With PET-OMat-S (machine-learned potential), we obtain for orthorhombic MgGa₂Te₄ (space group Aem2, No. 39) a transverse speed of sound in a polycrystal of 1.748 km/s and an elastic Debye temperature of 179.6 K.
With LAK, we obtain for hexagonal BaPbCo₂O₆ (space group P6̄m2, No. 187) (ferromagnetically ordered) a calculated band gap of 0.00 eV.
With r²SCAN+rVV10, we obtain for simple cubic phosphorus an energy relative to the Pa-3 structure of -793.6 meV/atom.
Calculations on rhombohedral Al₂SiSe (space group R3̄m, No. 166) with MACE-MPA-0 (machine-learned potential) yield a lowest optical phonon at the zone centre (negative if imaginary) of 61.46 cm⁻¹.